First-principles data

According to SevenNet-0 (machine-learned potential), tetragonal Mg2KAlTe4 (space group I-42m) (remark: doubtful: it relaxed to a cell whose proportions differ from the given one's by over 8%) has a cell volume per atom of 36.1 Å³ per atom.
At the MGGAC level, rhombohedral W2CoAl3 (space group R-3m) (+1.5% biaxial strain parallel to (0001)) shows a D(E) averaged from about 0.2 eV below to about 0.2 eV above E_F of 0.287 states/eV per atom.
According to DFT (PBEsol), Be3Hg3SeTe5 (space group P3m1) (-1% uniaxial strain along [0001]) has a total energy per atom referenced to zero strain of 0.811 meV/atom and a longitudinal stress in uniaxial tension (+) or compression (−) of -0.953 GPa.
According to DFT (LDA), V7Ir (space group I4/mmm) has a cell volume per atom of 12.6 Å³ per atom.
According to PET-MAD-S 1.6+D3(BJ) (machine-learned potential), Ba3Sc4O9 (space group R-3) (-2% biaxial strain in the (0001) plane) has a cell volume per atom of 13.8 Å³ per atom.
According to vdW-DF-cx, L21 TaCo2Al (+1% biaxial strain parallel to (110)) has a total magnetic moment per atom of 0.43 μ_B/atom. As measured, unstrained TaCo2Al (L2_1, Fm-3m) has a saturation moment per atom of 0.375 μB.
According to DFT (PBEsol), monoclinic KVO2 (space group C2/m) has a total magnetic moment per atom of 0.00 μ_B/atom.
According to DFT (r2SCAN), trigonal Ba2SrAl2SnSe9 (space group P-3m1) has a ΔH_f of -1.13 eV per atom.
At the SevenNet-l3i5 (machine-learned potential) level, monoclinic Ni3AgSn2Sb (space group Cm) shows a bulk modulus K of 92 GPa.
According to SevenNet-0 (machine-learned potential), Ti2GeSiO8 (space group I-4) has a Voigt–Reuss–Hill shear modulus of 48.95 GPa, an E_VRH of 135.7 GPa, an elastic stiffness c11 of 399.0 GPa, an elastic stiffness c12 of 212.3 GPa, an elastic stiffness c13 of 131.9 GPa and an elastic stiffness c33 of 199.3 GPa.
According to DFT (PBEsol), MnCr2SiSe6 (space group R3) (+1% biaxial strain in the (0001) plane) has a total magnetic moment per atom of 0.94 μ_B/atom.
According to PBEsol+D3, triclinic Au3Cu3P2S8 (space group P1) (remark: doubtful) has a directionally averaged hole effective mass (harmonic mean) of 1.251 m0.
According to PET-MAD-S 1.6 (machine-learned potential), tetragonal Ta6TiRu (space group I4/mmm) has a lowest ω_opt(Γ) (< 0 if imaginary) of 96.25 cm-1.
At the DFT (PBEsol) level, triclinic Al8GaSi (space group P1) shows a D(E) averaged from about 0.2 eV below to about 0.2 eV above E_F of 0.408 states/eV per atom.
At the DFT (PBEsol) level, rhombohedral ordered Hg0.5Mg0.5S (space group R3m) shows a ρ_calc of 5.008 g/cc, a ⟨d_NN⟩ of 2.474 angstrom, a lattice parameter a of 4.097 angstrom, a lattice constant c of 19.78 angstrom and a mean bond length between the Mg site and its 4 nearest neighbours of 2.460 angstrom.
At the PET-OMat-S (machine-learned potential) level, orthorhombic YRuPd (space group Imma) shows a ΔH_f of -0.51 eV per atom.